Computed values

r²SCAN+SOC run on Mg6RhAg (I4/mmm), (100) surface, 11.4 Å film finished: DOS near EF (about ±0.2 eV) = 0.412 states/eV per atom
r²SCAN+D3(BJ) run on monoclinic VHf3Se6Te2 (Pm), ultrathin sheet, 1 layer finished: DOS near EF (about ±0.2 eV) = 0.267 states/eV per atom, spin polarization near the Fermi level = 60.98 %, largest on-site spin moment = 1.618 μ_B
GGA-PBEsol run on tetragonal Ru2USi2 (I4/mmm), (100) surface plane, 6.2 Å film (remark: not the ground state) finished: DOS near EF (about ±0.2 eV) = 1.825 states/eV per atom, spin polarization near the Fermi level = 61.30 %, largest on-site spin moment = 1.985 μ_B
HSE03 run on LuCuAs2 (P4/nmm), (100) surface, 5.7 Å film finished: DOS near EF (about ±0.2 eV) = 0.340 states/eV per atom
HSE run on monoclinic InPd7Sb2As2 (C2/m), (001) surface plane, 15.1 Å film (remark: doubtful) finished: DOS near EF (about ±0.2 eV) = 0.367 states/eV per atom
HISS run on Nb4VIr5 (P4/mmm) finished: DOS near EF (about ±0.2 eV) = 0.631 states/eV per atom
r²SCAN run on ZrPd6Au2 (C2/m), (100) surface, 16.8 Å film finished: DOS near EF (about ±0.2 eV) = 0.467 states/eV per atom
DFT-LDA run on CrB-type YSi (Cmcm), (001) surface plane, 11.4 Å film finished: DOS near EF (about ±0.2 eV) = 0.578 states/eV per atom
HSE06+D3(BJ) run on trigonal ZrCl (P-3m1), ultrathin sheet, 3 layers finished: DOS near EF (about ±0.2 eV) = 0.486 states/eV per atom
optB88-vdW run on hexagonal IrHfGe (P6_3mc), (11-20) surface plane, 10.6 Å film (remark: doubtful: the cells may differ in a second way, such as a distortion that only some of them made, so their differences needn't come from the stated change) finished: DOS near EF (about ±0.2 eV) = 0.314 states/eV per atom
HSE run on hexagonal Zn3Au3Ca (P6_3/m), (11-20) surface plane, 8.3 Å film (remark: doubtful) finished: DOS near EF (about ±0.2 eV) = 0.271 states/eV per atom
r²SCAN+SOC run on tetragonal TaGeSb (P4/nmm), (100) surface plane, 11.1 Å film finished: DOS near EF (about ±0.2 eV) = 0.509 states/eV per atom
DFT-LDA run on rhombohedral Bi2AuPd3Sb6 (R-3), (0001) surface plane, 11.1 Å film finished: DOS near EF (about ±0.2 eV) = 0.483 states/eV per atom
HSE run on orthorhombic AuPd4 (Immm), (001) surface plane, 20.8 Å film finished: DOS near EF (about ±0.2 eV) = 1.030 states/eV per atom
vdW-DF run on In2La6N, film, in (111) orientation,, about 12 Å thick (on the ordered crystal's own axes), with Fe for the outermost In finished: DOS near EF (about ±0.2 eV) = 1.625 states/eV per atom, spin polarization near the Fermi level = -20.24 %, largest on-site spin moment = 2.704 μ_B
HSE run on hexagonal AlTaZrC (P6_3mc), (10-10) surface plane, 13.7 Å film finished: DOS near EF (about ±0.2 eV) = 0.436 states/eV per atom
GGA-PBEsol run on orthorhombic GaIrY (Pnma), (001) surface plane, 15.4 Å film finished: DOS near EF (about ±0.2 eV) = 0.658 states/eV per atom
r²SCAN+SOC run on hexagonal GaZnZr4C2 (P-6m2), (11-20) surface plane, 4.9 Å film finished: DOS near EF (about ±0.2 eV) = 0.837 states/eV per atom
r²SCAN run on D024 Pt3Ti (P6_3/mmc), (0001) surface plane, 4.5 Å film finished: DOS near EF (about ±0.2 eV) = 1.106 states/eV per atom
HSE run on Co2PtNi3 (Amm2), (010) surface, 5.1 Å film (remark: doubtful: the run may have ended in a false, metastable or unconverged electronic or spin state) finished: DOS near EF (about ±0.2 eV) = 0.213 states/eV per atom, spin polarization near the Fermi level = -1.09 %, largest on-site spin moment = 2.318 μ_B
GGA-PBEsol run on orthorhombic VO2 (Cmcm), (110) surface plane, 9.3 Å film finished: DOS near EF (about ±0.2 eV) = 0.481 states/eV per atom, spin polarization near the Fermi level = 99.53 %, largest on-site spin moment = 1.025 μ_B
r²SCAN run on Sr2PdGe2 (C2/m), (010) surface, 8.8 Å film finished: DOS near EF (about ±0.2 eV) = 0.440 states/eV per atom
HISS run on NiCu3 (P4/mmm), (110) surface, 7.1 Å film finished: DOS near EF (about ±0.2 eV) = 0.294 states/eV per atom
DFT-LDA run on tetragonal NbHf2C3 (I4/mmm), (001) surface plane, 20.4 Å film finished: DOS near EF (about ±0.2 eV) = 0.234 states/eV per atom